Simulation summary

Crystal	Symmetry	Case	Method	Remark	Result	measured
Ru3Ni2Al5	P2/m	-	DFT-PBEsol	-	density of electronic states g(E) within roughly 0.4 eV on either side of the Fermi level 0.316 states/eV per atom	-
YRh2PdGa4	R-3m	(11-20) surface, 4.2 Å film	DFT-PBEsol	-	E_vac − EF 4.27 eV	-
cubic BaNbO3	-	-	DFT (LDA)	doubtful	density of electronic states g(E) within roughly 0.4 eV on either side of the Fermi level 0.284 states/eV per atom	-
Cu2CdSnSe2Te2	Fmm2	-	MS0	-	density of electronic states g(E) within roughly 0.4 eV on either side of the Fermi level 0.132 states/eV per atom	-
RbKNaSb	F-43m	neutral K-site vacancy, supercell size: 32 atoms	r²SCAN0	doubtful: the k-mesh, or the interpolation on it, may be too coarse	computed largest energy gap near the Fermi level 1.378 eV	-
tungsten digermanide	I4/mmm	Mn incorporated on the Ge sublattice, site fraction 1/18	DFT-PBEsol	-	substitution energy 0.91 eV	-
Sc2Rh6B	Fm-3m	neutral B-site vacancy, supercell size: 36 atoms	DFT-r2SCAN	-	density of electronic states g(E) within roughly 0.4 eV on either side of the Fermi level 0.747 states/eV per atom	-
Mg3CdO4	Pmn21	Ga substituting for Cd, 1 in 4	BEEF-vdW	doubtful: it includes the strain energy of another functional's geometry	substitution energy -0.47 eV	-
Cs4Te5Se	Cm	-	PET-OMAD-S+D3(BJ) (machine-learned potential)	-	B0 21 GPa	-
Ba2ScPd4Sb3	P-4m2	-	DFT-HSE06	-	density of electronic states g(E) within roughly 0.4 eV on either side of the Fermi level 0.431 states/eV per atom	-
HfPdSn	P63mc	neutral interstitial H atom, supercell size: 36 atoms	HSE12	-	density of electronic states g(E) within roughly 0.4 eV on either side of the Fermi level 0.149 states/eV per atom	-
NiTi(001) surface	P21/m	film 4.6 angstroms in thickness	DFT-HSE06	-	computed bandgap 0.00 eV	bulk NiTi (martensite, P21/m): band gap = 0 eV (metallic, no gap)
TiWO5	Cm	-	PET-OMat-S (machine-learned potential)	-	volume 13.6 Å3/atom	-
dicalcium manganate(010) surface	Pbam	film 9.2 angstroms in thickness	r²SCAN+rVV10	-	net magnetization 0.43 μB per atom	-
Cs2MoOCl5	I4mm	-	r²SCAN+D3(BJ)	-	net magnetization 0.11 μB per atom	-
Y3Zn2Ga4	C2/m	-	TASK	-	density of electronic states g(E) within roughly 0.4 eV on either side of the Fermi level 0.381 states/eV per atom	-
V2OF4	C2/c	-	HISS	-	volume 11.7 Å3/atom	-
Sc4Ir2Pt(10-11) surface	R-3m	film 7.7 angstroms in thickness	PET-MAD-S 1.6 (machine-learned potential)	-	specific surface energy 1.72 J m-2	-
Al4NP2As	Cm	neutral P-site vacancy (site 2 of 2), supercell size: 32 atoms	vdW-DF2	-	total magnetization of the cell 0.925 μ_B; maximum spin magnetic moment on a single atom 0.097 μ_B	-
Ba3NiN2O	P4/mmm	As incorporated on the O sublattice, site fraction 1/4	DFT-PBEsol	-	substitution energy 4.48 eV	-
Mg4CdZn3O8	P1	neutral Zn-site vacancy (site 2 of 3), pure-element reservoirs, 32-atom supercell	SevenNet-0 (machine-learned potential)	-	E_f 5.40 eV	-
CdPbHg2Zn2S6	P1	-	DFT-PBEsol	-	formation enthalpy -0.40 eV atom⁻¹	-
Sc2Hf3Co2	P-1	-	PET-OMat-S (machine-learned potential)	-	volume 19.2 Å3/atom	-
Ta5Mo2	-	(0001) thin film, ~13 Å slab cut parallel to {111} of the cubic parent structure, with Nb occupying the outermost Ta sites	DFT-r2SCAN	-	E_vac − EF 3.44 eV	-
Au6Ag5In	-	(001) thin film, ~12 Å thick ({110} of the parent tetragonal lattice), outermost Au replaced by Pd	DFT-HSE06	-	computed bandgap 0.00 eV	-
triiron silicide(0001) surface	P63/mmc	film 4.1 angstroms in thickness	DFT-PBEsol	-	density of electronic states g(E) within roughly 0.2 eV on either side of the Fermi level 1.083 states/eV per atom; spin polarisation near the Fermi level 10.91 %; maximum spin magnetic moment on a single atom 1.875 μ_B; orbital moment of the most magnetic element 0.049 μ_B	-
V3C2	Cmcm	-	DFT-PBEsol	-	computed bandgap 0.00 eV	-
Sr2Pd4As3(100) surface	I-4m2	film 4.3 angstroms in thickness	DFT (LDA)	doubtful	density of electronic states g(E) within roughly 0.2 eV on either side of the Fermi level 0.735 states/eV per atom	-
La5GdPtMg2	Amm2	-	DFT-PBEsol	-	density of electronic states g(E) within roughly 0.4 eV on either side of the Fermi level 1.519 states/eV per atom; spin polarisation near the Fermi level -21.60 %; maximum spin magnetic moment on a single atom 6.958 μ_B	-
Ti2Rh9Cu	P4/mmm	neutral interstitial H atom, pure-element reservoirs, 48-atom supercell	optPBE-vdW	doubtful: it includes the strain energy of another functional's geometry	E_f 0.24 eV	-
NdSb2O4I	P4/mmm	-	SOGGA11	-	maximum spin magnetic moment on a single atom 2.850 μ_B	-
TmZnSn2	P4/nmm	-	vdW-DF2	-	computed bandgap 0.00 eV	-